With r2SCAN+rVV10, we obtain for (1,3-cyclohexadiene)(p-cymene)ruthenium adsorbed on a full inhibitor layer of (dimethylamino)trimethylsilane (bound by SiMe3(NMe2) → SiC5H14N* + ½ H2; 1.9 per nm²) on bare ruthenium(0001) (1.57 nm² cell) (remark: not checked against measurements) an E_ads of the molecule (negative = bound) of -0.58 eV.
Calculations on tetrakis(dimethylamido)titanium adsorbed on a full inhibitor layer of acetic acid (bound by AcOH + OH* → C2H3O2* + H2O; 3.4 per nm²), less one molecule per cell, on a-SiO₂ (4.1 OH/nm²) (1.45 nm² cell) with ωB97M-V//r2SCAN+rVV10 (remark: not checked against measurements; one patch of a glass that a learned potential made; the slab has a lower form) yield an E_ads of the molecule (negative = bound) of -0.88 eV.
With HSE06-D3(BJ)//r2SCAN+rVV10, we obtain for MoO2Cl2 adsorbed on Si(100)-(2×1) with two Cl per dimer, one on each dimer atom (1.18 nm² cell) (remark: not checked against measurements) an E_ads of the molecule (negative = bound) of -0.41 eV.
With optB88-vdW//r2SCAN+rVV10, we obtain for tetrakis(dimethylamido)hafnium adsorbed on a full inhibitor layer of 3-hexyne (bound by hexyne → C6H9* + ½ H2; 2.8 per nm²) on clean (100) surface of TiN (1.78 nm² cell) (remark: not checked against measurements; its electronic state is in doubt) an E_ads of the molecule (negative = bound) of -0.92 eV.
With r2SCAN+rVV10, we obtain for isopropoxodimethylaluminium adsorbed on a full inhibitor layer of acetylacetone (enol) (bound by Hacac → C5H7O2* + ½ H2; 2.7 per nm²), less one molecule per cell, on bare W(110) (1.48 nm² cell) (remark: not checked against measurements) an E_ads of the molecule (negative = bound) of -2.54 eV.
With r2SCAN+rVV10, we obtain for pivalic acid adsorbed on amorphous HfO2 with 6.7 OH per nm² (1.19 nm² cell) (remark: not checked against measurements; one patch of a glass that a learned potential made) an E_ads of the molecule (negative = bound) of -1.57 eV.
Calculations on (dimethylamino)dimethyl(3,3,3-trifluoropropyl)silane adsorbed on a-Si₃N₄ with an areal density of 4.3 per nm² for NH₂ and 4.3 per nm² for NH (1.16 nm² cell) with optB88-vdW//r2SCAN+rVV10 (remark: not checked against measurements; one patch of a glass that a learned potential made; the slab has a lower form) yield an E_ads of the molecule (negative = bound) of -1.06 eV.
Calculations on tricarbonyl(trimethylenemethane)ruthenium adsorbed on a full inhibitor layer of acetylacetone (enol) (bound by Hacac + OH* → C5H7O2* + H2O; 2.8 per nm²) on Cu₂O(100) with bridging OH at an areal density of 5.6/nm², standing in for copper's native oxide (1.43 nm² cell) with optB88-vdW//r2SCAN+rVV10 (remark: not checked against measurements) yield an E_ads of the molecule (negative = bound) of -0.56 eV.